| compound | symmetry | functional | remark | energy of mixing from LiF and NaF in the Fm-3m structure [meV/atom] |
|---|---|---|---|---|
| NaLi3F4 | No. 221 | GGA-PBEsol | doubtful: it includes the strain energy of another functional's geometry | 76.23 |
| Na3LiF4 | No. 221 | LDA | doubtful: it includes the strain energy of another functional's geometry | 53.63 |